{"compound": "BaCaOTe", "space_group": "P63mc", "method": "DFT (r2SCAN)", "enthalpy of formation [eV per atom]": -2.32}
{"compound": "Al3Ru2", "space_group": "I4/mmm", "system": "+2% [100] uniaxial strain", "method": "PET-OMat-S (machine-learned potential)", "lowest zone-centre optic mode frequency (negative when imaginary) [1/cm]": 138.5}
{"compound": "F2SSr2", "space_group": "P-3m1", "method": "PET-MAD-S 1.6+D3(BJ) (machine-learned potential)", "isotropic shear modulus μ (Hill approximation) [GPa]": 35.95, "Young's modulus (Voigt–Reuss–Hill average) [GPa]": 90.56, "stiffness matrix element C11 [GPa]": 104.9, "stiffness matrix element C12 [GPa]": 37.40, "stiffness matrix element C13 [GPa]": 42.39, "stiffness matrix element C33 [GPa]": 111.4}
{"compound": "AlGaGe2O8Sr", "space_group": "P3", "method": "DFT (r2SCAN)", "mean electronic dielectric constant ε∞": 2.733, "static refractive index n(0) averaged over directions": 1.653, "extraordinary minus ordinary refractive index": -0.002}
{"compound": "LaGdY2Bi2", "space_group": "C2/m", "method": "TM", "net spin moment [μ_B/atom]": 1.31}
{"compound": "Al2NiRh", "space_group": "P4/mmm", "method": "PET-OMat-S (machine-learned potential)", "enthalpy of formation [eV per atom]": -0.83}
{"compound": "In2AlGaP2Sb2", "space_group": "Cm", "system": "-2.4% biaxial strain in the (010) plane", "method": "DFT (r2SCAN)", "lowest zone-centre optic mode frequency (negative when imaginary) [1/cm]": 41.62}
{"compound": "Cu2Se2SiTe2Zn", "space_group": "Fmm2", "system": "+1% [001] uniaxial strain", "method": "hybrid DFT (HSE06)", "calculated band gap Eg [eV]": 1.04}
{"compound": "H6IrLiPb", "space_group": "F-43m", "method": "hybrid DFT (HSE06)", "remark": "without LO-TO splitting", "top zone-centre optical mode [1/cm]": 2046}
{"compound": "Mg3Se2Te", "space_group": "Imm2", "method": "PET-MAD-S 1.6 (machine-learned potential)", "V/N [Å³/atom]": 28.6}
{"compound": "AuHfZr2", "space_group": "P4/mmm", "method": "hybrid DFT (HSE06)", "lowest zone-centre optic mode frequency (negative when imaginary) [1/cm]": 73.77}
{"compound": "Al5PtTiW", "space_group": "Pmm2", "method": "WC", "density of states within about 0.2 eV of the Fermi energy [states/eV per atom]": 0.556}
{"compound": "AgC2Pd", "space_group": "P63/mmc", "method": "MACE-MPA-0 (machine-learned potential)", "remark": "doubtful: it relaxed to a cell whose proportions differ from the given one's by over 8%", "isotropic shear modulus μ (Hill approximation) [GPa]": 17.20, "Young's modulus (Voigt–Reuss–Hill average) [GPa]": 48.65, "stiffness matrix element C11 [GPa]": 102.6, "stiffness matrix element C12 [GPa]": 70.40, "stiffness matrix element C13 [GPa]": 115.6, "stiffness matrix element C33 [GPa]": 218.6}
{"compound": "Y2Ag2Ga", "space_group": "Cmmm", "system": "on the lattice of Y2Cu2Ga", "method": "DFT (r2SCAN)", "remark": "without LO-TO splitting", "top zone-centre optical mode [1/cm]": 231}
{"compound": "Al2GaP2Sb", "space_group": "P3m1", "method": "hybrid DFT (HSE06)", "calculated band gap Eg [eV]": 0.80}
{"compound": "Ta3NbW2", "space_group": "P4/mmm", "method": "DFT (r2SCAN)", "lowest zone-centre optic mode frequency (negative when imaginary) [1/cm]": 62.32}
{"compound": "CoMo2Rh", "space_group": "Pmmm", "method": "DFT-PBEsol", "enthalpy of formation [eV per atom]": -0.09}
{"compound": "HP-Bi2O3", "system": "+1.6% equibiaxial strain in (0001), other strain components zero", "method": "r2SCAN+D4", "mean electronic dielectric constant ε∞": 6.150, "static refractive index n(0) averaged over directions": 2.480, "extraordinary minus ordinary refractive index": 0.054, "expt.": "unstrained Bi2O3 (P21/c): refractive index = 2.45 (at 589 nm)"}
{"compound": "CoIr2Ni", "space_group": "C2/m", "system": "[100] axis strained by +1.5%, remaining dimensions unchanged", "method": "DFT (r2SCAN)", "average distance from each atom to its closest neighbor [Å]": 2.610, "shortest center-to-vertex distance in the Ir coordination polyhedron [Å]": 2.610, "first-shell Ir bond distance (max.) [Å]": 2.667}
{"compound": "As2NiSrTi", "space_group": "I-4m2", "method": "PET-OMat-S (machine-learned potential)", "bulk modulus B0 [GPa]": 65}
{"compound": "MoW", "space_group": "P42/mmc", "method": "PET-OMat-S (machine-learned potential)", "V/N [Å³/atom]": 16.2}
{"compound": "BrCl5CsSnTl", "space_group": "Imm2", "method": "hybrid DFT (HSE06)", "V/N [Å³/atom]": 33.2}
{"compound": "AgAsBaSe3", "space_group": "P21/m", "method": "DFT (r2SCAN)", "enthalpy of formation [eV per atom]": -0.84}
{"compound": "AuCa2Ni2", "space_group": "Immm", "system": "cell parameters taken from Ca2RhNi2", "method": "DFT-PBEsol", "resistivity ρ at 300 K [μΩ·cm]": 15.5}
{"compound": "NPtSc2Ti", "space_group": "P4/mmm", "method": "DFT-PBEsol", "lowest zone-centre optic mode frequency (negative when imaginary) [1/cm]": 78.24}
{"compound": "Bi3O2S3", "space_group": "I4/mmm", "system": "(001) in-plane biaxial strain of +0.8%", "method": "rVV10", "elastic strain energy [meV atom⁻¹]": 1.477, "average in-plane stress (tensile positive) [GPa]": 1.358}
{"compound": "Al2Se5", "space_group": "I4/m", "method": "PET-OMAD-S (machine-learned potential)", "enthalpy of formation [eV per atom]": -0.56}
{"compound": "Ru2CuNi", "space_group": "Pmm2", "method": "DFT (r2SCAN)", "electron-phonon coupling constant λ": 0.339, "electron MFP at 300 K [nm]": 5.899}
{"compound": "AgMgSn2", "space_group": "P4/mmm", "method": "DFT-PBEsol", "lowest zone-centre optic mode frequency (negative when imaginary) [1/cm]": 26.34}
{"compound": "CdCu2GeS2Se2", "space_group": "Fmm2", "method": "SG4", "enthalpy of formation [eV per atom]": -0.33}
{"compound": "Cd5S2Se3", "space_group": "Imm2", "method": "PBEsol+D3(BJ)", "calculated direct band gap [eV]": 0.730}
{"compound": "P2Ru2Y", "space_group": "I4/mmm", "system": "[100]–[001] shear strain: +1.12%", "method": "DFT (r2SCAN)", "density of states within about 0.2 eV of the Fermi energy [states/eV per atom]": 0.357, "elastic strain energy [meV atom⁻¹]": 0.571, "shear stress σs [GPa]": 1.056}